Simulation summary

According to hybrid DFT (HSE06), hydrogen interstitial close to the amorphous SiO$_2$/amorphous InGaZnO$_4$ interface (on the a-InGaZnO$_4$ side, 4.0 Å from interface 2, bonds: 1 O at charge +1, 1 Ga at charge -1) (remark: one site in one model; one charge is only metastable; its depth differs with its charge; this method missed its lab check; includes rebonding) has a vertical defect level above the valence band edge of amorphous InGaZnO$_4$, charge state 0 to +1 of 0.22 eV, an energy gained by relaxing the defect in charge state +1 from the geometry of charge state 0 of 5.65 eV and a total mass-weighted displacement, +1/0 of 16.7 amu^½ Å.
According to hybrid DFT (HSE06), V_O defect in the interface region of a-HfO$_2$ on a-InGaZnO$_4$ (at a depth of 2.4 Å in amorphous InGaZnO$_4$ from interface 1, with 1 Ga, 2 In and 1 Zn nearest neighbors) (remark: one site in one model; one charge is only metastable; the glass itself may hold the carrier; includes a wider rearrangement of the stack; not converged with the cell's size; a lower structure may be missing; this method missed its lab check; includes rebonding) has a vertical defect level above the valence band edge of amorphous InGaZnO$_4$, charge state +1 to +2 of 1.51 eV, an energy gained by relaxing the defect in charge state +2 from the geometry of charge state +1 of 2.07 eV and a total mass-weighted displacement, +2/+1 of 25.7 amu^½ Å.